Crystal	Space group	Functional	Result
SmScSi	I4/mmm	DFT (r2SCAN)	bulk modulus 75 GPa
Sr3Ge2B6O16	P-1	r2SCAN+rVV10	density 4.16 g/cm³; energy above competing phases -1 meV/atom; cohesive energy 6.31 eV/atom